When F trapped at a vacancy of Mo in MoC (space group P-6m2) (F next to 5 Mo and 4 C, host C displaced off the lattice sites) is calculated with r2SCAN, the QTAIM atomic charge q(F) is -0.77 e and the Bader atomic volume of fluorine is 9.1 Å3.
We ran r2SCAN on In on Ga's site at the perfect basal screw dislocation in GaN (space group P63mc) (Burgers vector 1/3⟨11-20⟩, line along ⟨11-20⟩, core structure: shuffle set, in the middle of a six-membered ring, one defect per 12.7 Å of line) (remark: this method missed its lab check in Si) and found that its dislocation binding energy of the defect with charge 0, positive if attractive is 0.81 eV.
We ran PBEsol (partly with r²SCAN force constants) + T-matrix and Boltzmann transport on a vanadium-on-Ga substitution in β-Ga₂O₃ (space group C2/m) (1×10²⁰ defects per cm³ on octahedral gallium sites, each of charge +2, ignoring scattering by free electrons and holes, mean over crystal directions) (remark: the same calculation in r2SCAN missed its lab check on dopants that give free carriers; the change in the bonds probably reaches beyond the atoms calculated) and found that its κ_lat at room temperature with the defects modeled as pure mass disorder is 16.8 W/(m·K).
When 2H-WSe2 (P63/mmc) with Os on 4.17% of the W sites (6.7×10²⁰ cm⁻³) (bulk layered crystal, periodic array of neutral dopants, at the undoped r2SCAN+rVV10 lattice, site symmetry mm2, no spin-orbit coupling) is calculated with LAK on r²SCAN+rVV10 geometries (remark: not checked against measurements), the doping shift of the fourth-lowest component of the split conduction band edge is 0.070 eV and the spectral weight fraction of the fourth-lowest component of the split conduction band edge is 11 %.
We ran HSE06 on r²SCAN+rVV10 geometries on Li/Sc co-doped zinc-blende ZnO (4.17% Li and 4.17% Sc, as fractions of cation sites) (fully relaxed Zn₄₄Li₂Sc₂O₄₈ supercell, one special quasi-random structure) (remark: not checked against measurements) and found that its valence band top measured from that of the wurtzite phase, using anion alignment is 0.10 eV and its CBO with respect to the wurtzite phase (anion-aligned, positive if higher than in wurtzite) is -0.15 eV.
When decohesion between adjacent (111) planes in AuCu (space group P4/mmm) (tetragonal L1_0, initial layer spacing d = 2.23 Å across the cleavage plane, two mixed Cu/Au-terminated surfaces) is calculated with r2SCAN, the cleavage stress σ at an opening of 1.4 Å (unrelaxed) is 7.48 GPa, the cleavage stress σ at an opening of 1.9 Å (unrelaxed) is 4.21 GPa, the cleavage stress σ at an opening of 2.6 Å (unrelaxed) is 1.74 GPa and the cleavage stress σ at an opening of 3.6 Å (unrelaxed) is 0.47 GPa.
When the reaction PtCl2(CO)2* → PtCl2(CO)* + CO* on Si-terminated PtSi(011) (axes b < a < c) precovered with 3.8 N(CH3)2 per nm² (simulation cell of 1.58 nm² in the surface plane) is calculated with optB88-vdW//rev-vdW-DF2 (remark: the same calculation in rev-vdW-DF2 missed its lab check on clean surfaces' barriers; DFT didn't follow the whole path; it binds differently on the clean surface; the clean surface's value is doubtful), the transition-state energy relative to that on the clean surface, both referenced to the gas phase is 1.06 eV.
We ran HSE06 on V_O + H near the interface of a-ZrO₂ on a-Al₂O₃ (5.2 Å deep in a-Al₂O₃, measured from interface 1) (remark: one site in one model; includes a wider rearrangement of the stack; its depth differs with its charge; not checked against measurements) and found that its binding energy of H relative to a free H atom (positive if bound), Fermi level at the CBM of amorphous ZrO₂ is 3.07 eV.
When the (Cuᵢ + Sn(Si)) complex in Si (overall spin moment 0 μB when the defect charge is +1, 1 μB when it is 0) is calculated with r2SCAN (remark: depends on the cell's size; such barriers missed their lab check, and real ones can be far lower), the Eb (Marcus), electron capture, q = +1 is 0.22 eV.
When the reaction Mg(CNCH3)2* + 2 Cl* → Mg vacancy + MgCl2(CNCH3)2(g) at a top Mg atom (originally bonded to 5 Cl) on (101̄4) MgCl₂ (lateral cell area of 1.56 nm²) is calculated with rev-vdW-DF2//r²SCAN+rVV10 (remark: not checked against measurements; a state may be metastable), the desorption energy (E_des) of the etch product is 2.56 eV.
When a C atom (bonded to 3 H and C; one of 2 alike) of intact adsorbed HNEt2 on a-HfO₂ (6.7 OH/nm²) (surface coverage 0.84 nm⁻²) is calculated with PBEsol ΔSCF on r²SCAN+rVV10 geometries (remark: not checked against measurements; one small patch, and a learned potential made the glass), the core-level C 1s binding-energy shift (relative to C bonded to 3 H and C in gaseous HNEt2) is -0.98 eV.
When a Ga atom (bonded to 4 O; 2.87 Å from the defect) at interstitial H (charge -1; as a hydroxyl; nearest metals Zn at 2.4 Å, Zn at 2.5 Å, In at 2.6 Å, Ga at 2.9 Å and Ga at 3.3 Å) in a-InGaZnO (In:Ga:Zn = 2:3:1) is calculated with r2SCAN (remark: such values missed their lab check; a learned potential made the glass; metals trap two of the electrons, and in HSE06 such forms are almost never as stable as charge +1; includes a lasting rearrangement of the glass), the ⁷¹Ga NMR quadrupolar coupling parameter C_Q is 19.4 MHz and the EFG tensor asymmetry is 0.21.
We ran r2SCAN on an O atom (bonded to 1 In and 2 Ga; 2.68 Å from the defect) at an O vacancy holding one H (charge -1; as H on metal; the missing O was bonded to 1 In and 3 Ga; nearest metals In at 1.5 Å, Ga at 1.7 Å, Ga at 2.1 Å, Ga at 2.7 Å and Ga at 3.0 Å) in amorphous In-Ga oxide (In:Ga = 1:1) (remark: such values missed their lab check; a learned potential made the glass; metals trap two of the electrons, and in HSE06 such forms are almost never as stable as charge +1; includes a lasting rearrangement of the glass) and found that its ¹⁷O quadrupolar coupling constant C_Q is 5.00 MHz and its EFG tensor asymmetry is 0.47.
We ran HSE06 on r²SCAN+rVV10 geometries on polar orthorhombic Hf₀.₅Zr₀.₅O₂ (space group Pca2_1) with 6.25% of the cations replaced by Y and 6.25% by Ta ((001) thin film, in-plane biaxial strain +2%, one Hf₁₄Zr₁₄Y₂Ta₂O₆₄ quasirandom supercell, homogeneous ferroelectric switching along the Pbcm path in which O²⁻ penetrates the cation planes) and found that its computed band gap (at the transition state) is 5.00 eV.
When the (V(O) + Si(Hf)) complex in zircon-type HfO₄Si (charge +1, spin 1/2, about Cs symmetry, nucleus: O with 2 Si at 1.65 to 1.98 Å and 1 Hf at 2.25 Å, 3.98 Å from the atom with the most spin) is calculated with PBEsol on HSE06 geometries (remark: this charge is never the stable one), the ¹⁷O isotropic hyperfine coupling constant is -6.52 MHz, the ¹⁷O anisotropic HFCC A_aniso (A∥ = A_iso + 2A_aniso) is -1.03 MHz, the nuclear quadrupole coupling constant of ¹⁷O is 4.83 MHz and the atomic spin population (Voronoi partitioning) is 0.024 electrons.
When the metathesis reaction ReF₆ + SiH(CH₃)₃ → ReHF₅ + SiF(CH₃)₃ in the gas phase is calculated with PW6B95-D3(BJ)//ωB97X-D3(BJ) (remark: not checked against measurements; strong spin-orbit coupling is left out), the ΔH_rxn at 298 K is -67.9 kJ mol⁻¹.
When V_O + S near the interface of a-Al₂O₃ on a-InGaZnO₄ (0.7 Å deep in a-InGaZnO₄, measured from interface 2) is calculated with r2SCAN (remark: one site in one model; shallow levels aren't counted; the passivant doesn't stay bonded at the defect; includes a wider rearrangement of the stack; a more oxidized form may be more stable; its depth differs with its charge), the most stable defect charge state with the Fermi energy at the amorphous InGaZnO₄ valence-band edge is 6 e.
We ran PBEsol ΔSCF on r²SCAN+rVV10 geometries on a C atom (in C4H9Si; bonded to 3 H and Si) of reacted SiMe4 (split into C4H9Si (on Si) and 3 × H (on N)) on bare β-Si3N4(0001) (coverage 0.67 per nm²) (remark: not checked against measurements; the surface is metastable, as it has a lower form; other products may be lower) and found that its core-level C 1s binding-energy shift (relative to C bonded to 3 H and Si in gaseous SiMe4) is 0.12 eV.
When the 36 Zn atoms in amorphous In-Zn-O with In:Zn = 1:1 (defect-free, melt-quenched sample 5) is calculated with r2SCAN (remark: not checked against measurements; a learned potential made the glass), the std dev of initial-state ΔBE(Zn 1s) over atomic sites is 0.25 eV, the minimum initial-state ΔBE(Zn 1s) referenced to the average BE is -0.45 eV and the highest initial-state Zn 1s binding energy minus the mean for the same atoms is 0.60 eV.
When the etch step *InCl2 + HCl(g) → *InCl2-Cl + H (on 1 O) (HCl splitting its H-Cl bond; once the site has reacted with 2 HCl) on bare bixbyite In2O3(111) (1.78 nm² cell) is calculated with HSE06-D3(BJ)//r²SCAN+rVV10 (remark: the reference surface relaxed to a lower form), the computed E_gap (thin slab, incl. surface states, before reaction) is 2.25 eV, the position of the slab's highest filled level prior to reaction, with the vacuum level set to zero is -7.35 eV, the vacuum-aligned LUMO level of the starting slab is -5.09 eV and the computed E_gap (thin slab, incl. surface states, TS) is 1.77 eV.
When a C atom (in C5H7O2; bonded to H and 2 C, and to C of the surface) of reacted acetylacetone (enol) (split into C5H7O2 (on C and Si) and H (on C)) on clean 4H-SiC(112̄0) surface (surface coverage 0.93 nm⁻²) is calculated with r²SCAN on r²SCAN+rVV10 geometries (remark: other products may be lower), the Bader effective charge of carbon in the ground state is -0.05 e, the net Bader charge of the core-ionized carbon atom, core-hole charge included is -1.03 e and the change in adsorbate Bader electron population from the ground state to the core-hole state (overestimates electron transfer) is 0.64.
When gaseous GeHMe3 (name: trimethylgermane) is calculated with G0W0@ωB97X-D3(BJ)//ωB97X-D3(BJ) (remark: not checked against measurements), the binding energy of the occupied level numbered 6 from the HOMO, degenerate sets counted once is 22.1 eV and the binding energy of the occupied level numbered 7 from the HOMO, degenerate sets counted once is 23.0 eV.
We ran CCSD(T)//ωB97X-D3(BJ) on the gas-phase dissociation GaMe2(NEtMe) → GaMe2 + NEtMe (remark: not checked against measurements) and found that its 0 K bond dissociation energy is 3.56 eV.
When the (Cᵢ + S(C)) complex in diamond (C) (charge +2, C1 symmetry, local vibrational mode: the highest of 3 found about its light atoms, mainly a stretch of C-C) is calculated with PBEsol at r²SCAN's lattice, the harm. freq. is 1816 cm^-1.